First-principles data

Task: estimate the DFT-LDA result for Sc2SiTe (10-10) (R-3m) (5.7 Å film).
Answer: D(E) averaged from about 0.2 eV below to about 0.2 eV above E_F 1.025 states/eV per atom

Q: What does r2SCAN meta-GGA give for the (001) surface of TaNbGe (Pnma) (4.2 Å film)?
A: The D(E) averaged from about 0.2 eV below to about 0.2 eV above E_F is 0.493 states/eV per atom.

Task: estimate the r2SCAN meta-GGA result for a (11-20) film of Al2CaPt (about 9 Å thick (on the ordered crystal's own axes)).
Answer: D(E) averaged from about 0.2 eV below to about 0.2 eV above E_F 0.424 states/eV per atom

Task: estimate the r2SCAN meta-GGA result for B3Os2 (P6_3/mmc).
Answer: D(E) averaged from about 0.2 eV below to about 0.2 eV above E_F 0.145 states/eV per atom